Calculated properties

rev-vdW-DF2//r2SCAN+rVV10 run on amorphous HfO2 with 6.7 OH per nm², reaction C2H5* + H2O → C2H6O + H* at a full inhibitor layer of iodoethane (bound by EtI → C2H5* + I*; 1.7 per nm²), 1.19 nm² cell (remark: r2SCAN+rVV10 missed its lab check on layers' densities and losses; one patch of a glass that a learned potential made) finished: activation barrier relative to the adsorbed state = 1.70 eV, ETS − E(separated reactants) = 1.03 eV, ΔE_rxn (separated reactants → adsorbed products) = -0.71 eV
r2SCAN+rVV10 run on pristine (100) surface of TiN, reaction Ru(cymene)(chd) → Ru(cymene)* + chd* (Ru(cymene)(chd) = (1,3-cyclohexadiene)(p-cymene)ruthenium) at a full inhibitor layer of aniline (bound by aniline → C6H6N* + ½ H2; 4.5 per nm²), less one molecule per cell,, supercell area of 1.78 nm² (remark: not checked against measurements; a structure isn't fully relaxed; from a constrained structure, not a true saddle; its electronic state is in doubt; the inhibitors move aside, over an unknown barrier) finished: activation barrier relative to the adsorbed state = 5.65 eV